DFT results

| Compound | Space group | Case | Theory | Result | experiment |
|---|---|---|---|---|---|
| AlH3 | Pnnm | (010) surface, 11.0 Å film | PBEsol | CBM depth below vacuum 3.44 eV | - |
| K3Sb | P63/mmc | (0001) surface, 21.4 Å film | LDA | CBM depth below vacuum 2.12 eV | K3Sb (hexagonal, P63/mmc): electron affinity 1.6 eV (n-type) |
| Ga₃As₂Sb | #44 | (010) facet, 6.2 Å film | PET-OMAD-S (machine-learned potential) | surface energy γ 0.66 J m-2 | - |
| quartz (silicon dioxide) | #154 | (0001) facet, 11.0 Å film | PBEsol+D3(BJ) | ionization energy 8.39 eV | SiO2 (amorphous): ionisation energy 9.4 eV |